When TaBr$_{5}$ adsorbed on Si-terminated TaSi$_{2}$(10$\bar{1}$2) precovered with 17.7 Ta per nm² (A = 1.53 nm²) is calculated with rev-vdW-DF2 (remark: the surface itself rearranges; an adsorbed state may be short-lived; it may split as it lands; the layer has a lower arrangement that the search missed), the shortest Ta_ads–Ta_surf distance is 2.81 Å, the shortest Br-Ta distance (adsorbate Br, surface Ta) is 2.55 Å and the max. Ta-Br bond length (adsorbate) is 2.79 Å.